O interstitial at an asymmetric CSL boundary in bcc Mo, Σ = 17, θ = 61.9°, boundary planes (1 -5 5)/(-7 -1 1), site no. 57 of 60 in order of increasing energy from a machine-learning potential, 0.71 solutes per nm² by LAK + Landauer transport (remark: the same calculation in r2SCAN missed its lab check on pure metals' clean boundaries) → additional specific resistance due to the solute 0.026 fΩ m², area-normalized resistance 1.05 fΩ m², ⟨R⟩ for electrons impinging from the (1 -5 5) grain 53.7 %, ⟨R⟩ for electrons impinging from the (-7 -1 1) grain 56.3 %, Landauer–Büttiker conductance per unit area 0.5237 ×10¹⁵ S/m²
Sn-doped (10-12)[1-210] symmetric tilt grain boundary in hcp Ru, substitutional (Ru replaced), solute loading 2.92 atoms per nm² by LAK + Landauer transport (remark: the same calculation in r2SCAN missed its lab check on pure metals' clean boundaries; may not be converged) → additional specific resistance due to the solute 0.104 fΩ m², area-normalized resistance 0.654 fΩ m², average reflection probability R 53.3 %, Landauer–Büttiker conductance per unit area 0.8149 ×10¹⁵ S/m²